Calculated properties

At the HSE06 level, C on O's site next to C on O's site in HfO2 (space group Pca21) (charge -1, spin 1/2, on the O site with 4 Hf at a mean 2.18 Å and the O site with 4 Hf at a mean 2.18 Å, about C1 symmetry, nucleus: Hf with 6 O at 2.04 to 2.26 Å and 1 C at 2.45 Å, 3.55 Å from the atom with the most spin, mean of 2 alike) (remark: hardly checked against measurements for such a metal; the electron may be partly the host's own; the orbital term is left out, and may be large; the isotropic part lacks core polarization) shows a smallest-magnitude principal value of the ¹⁷⁷Hf hyperfine tensor of 78.4 MHz, an intermediate-magnitude principal value of the ¹⁷⁷Hf hyperfine tensor of 80.7 MHz and a ¹⁷⁷Hf A-tensor eigenvalue of largest magnitude of 97.0 MHz.
According to r2SCAN on r2SCAN+rVV10 geometries, a P atom (bonded to O and 3 Cl) of intact adsorbed POCl3 on pristine Cu(111) (coverage 1.14 per nm²) (remark: at best metastable, as a reacted form is lower) has a Bader charge on P in the ground state of 3.04 e, a final-state Bader charge of P, including the core-hole charge of 1.82 e and a Bader electrons gained by the adsorbate upon core-hole creation (overestimates the charge transfer) of 1.07.
At the PBEsol level, an individual Ni adatom at the Rh(111) B-step with triangular microfacets shows a step-foot site energy referenced to the terrace of -0.835 eV.
According to r2SCAN+rVV10, the reaction Si-O + H2 → Si-H + H-O of one molecule with one Si-O bond in a-MgSiO<sub>3</sub> (at one 1.68 Å bond picked as typical, with the attacked Si bonded to 4 O, and the leaving O to 2 Si and 1 Mg at angles of 90° and 154° to the bond) (remark: a learned potential made the glass) has a ZPE correction to the energy of the reactant complex (relative to the isolated molecule and pristine glass) of 0.11 eV and a ΔE<sub>ZPE</sub> at the TS (vs. free gas + empty glass) of 0.16 eV.